Calculated properties

[LAK on r2SCAN geometries] amorphous InGaZnO4 quenched at 270 K/ps, In atom (with a share of the trapped electrons; neighbours O at 2.14, 2.28, 2.29, 2.37 and 2.50 Å; nearest metal Zn at 2.75 Å; 2.65 Å from the defect) at interstitial H (charge -1; as a hydroxyl; nearest metals Zn at 2.4 Å, Ga at 2.4 Å, Ga at 2.5 Å, In at 2.7 Å and Zn at 2.7 Å) (remark: such values missed their lab check, which had only other elements; a learned potential made the glass; the structure isn't a minimum in HSE06; it may ionize in a larger cell; metals trap two of the electrons, and in HSE06 such forms are almost never as stable as charge +1): quadrupole coupling C_Q of ¹¹⁵In = -302 MHz, field-gradient asymmetry η = 0.56